{"compound": "Cu1 S4 Ti1 V1", "space_group": "Pmma, No. 51", "method": "r²SCAN", "density [g/cm³]": 3.94, "energy above competing phases [meV/atom]": -5, "cohesive energy [eV/atom]": 4.78, "states at Fermi level [per eV per atom]": 0.26}
{"compound": "B2 O6 Rb3 Y1", "space_group": "Pnnm, No. 58", "method": "r2SCAN+rVV10", "density [g/cm³]": 4.16, "energy above competing phases [meV/atom]": -15, "cohesive energy [eV/atom]": 5.74}
{"compound": "Ba3 O5 Si1", "space_group": "I4/mcm, No. 140", "method": "r²SCAN", "density [g/cm³]": 5.75, "energy above competing phases [meV/atom]": -5, "cohesive energy [eV/atom]": 5.93}
{"compound": "In3 Se2 Te2", "space_group": "C2/m, No. 12", "method": "r2SCAN+rVV10", "density [g/cm³]": 6.47, "energy above competing phases [meV/atom]": 34, "cohesive energy [eV/atom]": 3.14, "states at Fermi level [per eV per atom]": 0.20}
{"compound": "rhombohedral Bi₂Te₃", "expt.": "density 7.74 g/cm³ (tellurobismuthite)", "method": "optB86b-vdW", "density [g/cm³]": 7.66, "energy above competing phases [meV/atom]": -55}
{"compound": "Ga1 Mg8", "space_group": "I4/mmm, No. 139", "method": "r²SCAN", "density [g/cm³]": 2.26, "energy above competing phases [meV/atom]": 35, "cohesive energy [eV/atom]": 1.86, "states at Fermi level [per eV per atom]": 0.35}
{"compound": "Co1 Nb1 Ta1", "space_group": "Fmmm, No. 69", "method": "r²SCAN", "density [g/cm³]": 12.00, "energy above competing phases [meV/atom]": 0, "cohesive energy [eV/atom]": 6.51, "states at Fermi level [per eV per atom]": 0.79}
{"compound": "O5 Ta1 V1", "space_group": "Pnma, No. 62", "method": "r2SCAN+rVV10", "density [g/cm³]": 4.53, "energy above competing phases [meV/atom]": -14, "cohesive energy [eV/atom]": 6.76}
{"compound": "Co1 O9 S3 Sr2", "space_group": "P-1, No. 2", "method": "r2SCAN+U", "density [g/cm³]": 3.68, "energy above competing phases [meV/atom]": 161}
{"compound": "Ac2 Hg2 Sn3", "space_group": "C2/m, No. 12", "method": "r²SCAN", "density [g/cm³]": 9.66, "energy above competing phases [meV/atom]": 22, "cohesive energy [eV/atom]": 3.15, "states at Fermi level [per eV per atom]": 0.28}
{"compound": "Cs1 Cu1 S3 Zr1", "space_group": "Cmcm, No. 63", "method": "r2SCAN+rVV10", "density [g/cm³]": 4.51, "energy above competing phases [meV/atom]": -113, "cohesive energy [eV/atom]": 4.86}
{"compound": "Al4 Nb2 Y1", "space_group": "I4/mmm, No. 139", "method": "r²SCAN", "density [g/cm³]": 4.90, "energy above competing phases [meV/atom]": 0, "cohesive energy [eV/atom]": 4.96, "states at Fermi level [per eV per atom]": 0.44}
{"compound": "Hf2 In1 Nb1", "space_group": "Fm-3m, No. 225", "method": "r²SCAN", "density [g/cm³]": 11.42, "energy above competing phases [meV/atom]": 93, "cohesive energy [eV/atom]": 5.48, "states at Fermi level [per eV per atom]": 0.76}
{"compound": "Y2Cr2O7", "space_group": "I41/a", "method": "r2SCAN+U", "density [g/cm³]": 5.32, "energy above competing phases [meV/atom]": 38}
{"compound": "Al1 Er2 S1", "space_group": "Cmcm, No. 63", "method": "HSE06", "density [g/cm³]": 7.39, "energy above competing phases [meV/atom]": 9}
{"compound": "C1 N3 Ti4", "space_group": "R-3m, No. 166", "method": "r²SCAN", "density [g/cm³]": 5.29, "energy above competing phases [meV/atom]": 11, "cohesive energy [eV/atom]": 6.80, "states at Fermi level [per eV per atom]": 0.35}
{"compound": "Cs2 Ge1 S3", "space_group": "C2/m, No. 12", "method": "r2SCAN+rVV10", "density [g/cm³]": 3.61, "cohesive energy [eV/atom]": 3.64}
{"compound": "Ca1 Hf5 O11", "space_group": "Cmcm, No. 63", "method": "r²SCAN", "density [g/cm³]": 7.61, "energy above competing phases [meV/atom]": 74, "cohesive energy [eV/atom]": 7.52}
{"compound": "Ba1 O5 Y2 Zn1", "space_group": "Pnma, No. 62", "method": "r²SCAN", "density [g/cm³]": 6.14, "energy above competing phases [meV/atom]": 1, "cohesive energy [eV/atom]": 6.05}
{"compound": "Ag2 Ga1 In1 S4", "space_group": "I-4, No. 82", "method": "r²SCAN", "density [g/cm³]": 4.76, "energy above competing phases [meV/atom]": 0, "cohesive energy [eV/atom]": 3.45}
{"compound": "Bi1 Hf1 Ni1", "space_group": "Pmma, No. 51", "method": "r2SCAN+rVV10", "density [g/cm³]": 11.33, "energy above competing phases [meV/atom]": -36, "cohesive energy [eV/atom]": 5.11, "states at Fermi level [per eV per atom]": 0.51}
{"compound": "Ba1 O6 Pb1 Si2", "space_group": "P2₁, No. 4", "method": "r²SCAN", "density [g/cm³]": 5.18, "energy above competing phases [meV/atom]": 34, "cohesive energy [eV/atom]": 5.89}
{"compound": "Bi5CuS8", "space_group": "C2", "method": "r2SCAN+rVV10", "density [g/cm³]": 6.69, "energy above competing phases [meV/atom]": 10, "cohesive energy [eV/atom]": 3.38}
{"compound": "Ca2 O8 Sn3", "space_group": "C2/m, No. 12", "method": "r2SCAN+rVV10", "density [g/cm³]": 5.25, "energy above competing phases [meV/atom]": 32, "cohesive energy [eV/atom]": 5.30}
{"compound": "Ba1 Se2 Te1", "space_group": "Pm, No. 6", "method": "r²SCAN", "density [g/cm³]": 5.46, "energy above competing phases [meV/atom]": 28, "cohesive energy [eV/atom]": 3.55, "states at Fermi level [per eV per atom]": 0.05}
{"compound": "Ni1 Y2 Zn1", "space_group": "P2₁/m, No. 11", "method": "r2SCAN+rVV10", "density [g/cm³]": 5.87, "energy above competing phases [meV/atom]": 29, "cohesive energy [eV/atom]": 4.16, "states at Fermi level [per eV per atom]": 0.84}
{"compound": "F4 Li2 Ni1", "space_group": "Imma, No. 74", "expt.": "F4 Li2 Ni1 (inverse spinel, Fd-3m): density 3.44 g/cm³", "method": "r2SCAN+U", "density [g/cm³]": 3.49, "energy above competing phases [meV/atom]": 6}
{"compound": "Cu6 Ge1 Zn2", "space_group": "P-1, No. 2", "method": "r²SCAN", "density [g/cm³]": 8.76, "energy above competing phases [meV/atom]": 44, "cohesive energy [eV/atom]": 3.38, "states at Fermi level [per eV per atom]": 0.26}
{"compound": "HfCoGe", "space_group": "Pnma", "method": "r²SCAN", "density [g/cm³]": 11.35, "energy above competing phases [meV/atom]": -75, "cohesive energy [eV/atom]": 5.62, "states at Fermi level [per eV per atom]": 0.41}
{"compound": "Zr9Pt11", "space_group": "I4/m", "method": "r²SCAN", "density [g/cm³]": 13.30, "energy above competing phases [meV/atom]": 97, "cohesive energy [eV/atom]": 6.77, "states at Fermi level [per eV per atom]": 0.57}
{"compound": "Fe6Ga2B", "space_group": "Fm-3m", "method": "r²SCAN", "density [g/cm³]": 7.60, "energy above competing phases [meV/atom]": 146, "cohesive energy [eV/atom]": 4.44, "states at Fermi level [per eV per atom]": 0.80}
{"compound": "Zr4GaGe7", "space_group": "Pmm2", "method": "r²SCAN", "density [g/cm³]": 7.18, "energy above competing phases [meV/atom]": -7, "cohesive energy [eV/atom]": 5.03, "states at Fermi level [per eV per atom]": 0.23}